Computed values

gaseous GeCl4(PMe3) (name: tetrachloro(trimethylphosphine)germanium) was studied in PBE0-D3(BJ)//ωB97X-D3(BJ) (remark: not checked against measurements), where its vertical ionization energy equals 9.26 eV, its adiabatic IP (cation fragments into a weakly bound complex) equals 7.43 eV, its vertical first electron affinity equals 0.71 eV, its adiabatic electron affinity (EA_a) equals 1.77 eV and its VDE of the anion equals 2.78 eV.
Within PBE0-D3(BJ)//ωB97X-D3(BJ), gaseous IO (name: iodine monoxide) (remark: not checked against measurements) is found to have a vertical ionization energy of 9.80 eV, a vertical first electron affinity of 2.17 eV, an adiabatic electron affinity (EA_a) of 2.22 eV and a VDE of the anion of 2.25 eV.
gaseous Si(SiH3)3 (name: tris(silyl)silicon) was studied in CCSD(T)//ωB97X-D3(BJ) (remark: not checked against measurements), where its vertical ionization energy equals 7.82 eV, its vertical first electron affinity equals 1.75 eV, its adiabatic electron affinity (EA_a) equals 2.46 eV and its VDE of the anion equals 3.34 eV.
Within PBE0-D3(BJ)//ωB97X-D3(BJ), gaseous ZrCl3(NC4H8) (name: trichloro(pyrrolidino)zirconium) (remark: not checked against measurements) is found to have a vertical ionization energy of 8.89 eV, an adiabatic ionisation energy of 8.09 eV, a vertical first electron affinity of 0.45 eV, an adiabatic electron affinity (EA_a) of 1.00 eV and a VDE of the anion of 1.61 eV.